Simulation summary

When Ta at an interstitial site in ordered Mg₀.₅Zn₀.₅Se (space group P-4m2, no. 115) (alloy with ordered site occupancies) is calculated with HSE06, the closest tantalum–selenium distance, charge state +3 is 2.64 Å, the closest tantalum–selenium distance, charge state +2 is 2.74 Å, the closest tantalum–zinc distance, charge state +1 is 2.54 Å and the closest tantalum–selenium distance, charge state 0 is 2.46 Å.